ErOF (P4/nmm, #129); HSE12s; net magnetization 1.00 Bohr magnetons per atom